DFT results

AuGaOS (P21/c) by HLE16 => electron effective mass m* 0.82 m_0
In2SSeTe (Pm) by r2SCAN+rVV10 => electron effective mass m* 0.14 m_0
zirconium trisulphide (Cmcm) by LDA => electron effective mass m* 0.69 m_0
NiAs-type baria (P6_3/mmc), -2% (10-10) biaxial strain by r2SCAN+D4 (remark: doubtful) => electron effective mass m* 0.56 m_0; vs experiment: unstrained BaO (phase not stated): electron mass = 0.86 m_e (500 to 700 K, polaron, Hall mobility)
Mg4SSe2Te (Pmm2), pressurized to 2 GPa by PBEsol => electron effective mass m* 0.21 m_0
nitrogen monosulfide (P2_1/c) by rev-vdW-DF2 (remark: doubtful) => electron effective mass m* 2.13 m_0
scheelite-type CaMoO4 (I41/a) by WC => electron effective mass m* 2.77 m_0
CsPO2 (P3_121) by r2SCAN => electron effective mass m* 4.09 m_0